First-principles data

Crystal  System  Functional  Remark  min. Zn-O bond distance [Å]  Longest Zn–O bond length [Å]
hydroxylated (0001) slab of wurtzite ZnO (bridging OH: 5.6 nm⁻²)  surface Zn atom (bonded to 4 O; 1.2 Å below the adsorbate-free surface's top heavy atom) beside intact adsorbed pyridine, adsorbed at a surface density of 0.92 × 10¹⁴ per cm²  r2SCAN+rVV10  the slab has an unscreened polarization field; a bond of the surface opens  1.99  2.02